- ruthenium at the Σ7 (321)[-111] symmetric tilt grain boundary in fcc copper, substitutional at the most compressed Cu site, one solute per 0.96 nm²: r2SCAN (remark: this method missed its lab check) energy change on moving the solute from a substitutional site in bulk Cu to the segregation site 0.43 eV
- osmium at the coincidence-lattice interface of copper (111) with the (0001) face of β-phase Si3N4, substitutional at the most loosely packed Cu site, 0.50 nm² per solute, 9:1 supercell matching, rotation 0°, in-plane strain in Si3N4 of -0.3% and -0.3%: r2SCAN (remark: not checked against measurements; an idealized interface, with no sites tried inside the Si3N4) energy change on moving the solute from a substitutional site in bulk Cu to the segregation site 0.52 eV